First-principles data

NbW2 (I4/mmm) / PBE / bulk modulus B: 256 GPa
Mg3MnO4 (C2/m) / rigid-ion Morse (force field) / bulk modulus B: 156 GPa
In2NiAg2Cu7 (Pmm2) / MACE-MPA-0 (machine-learned potential) / bulk modulus B: 107 GPa
Ru (Fm-3m) / MACE-MPA-0 (machine-learned potential) / bulk modulus B: 322 GPa; vs measured: Ru (P63/mmc): bulk modulus = 320.8 GPa (298 K, isothermal)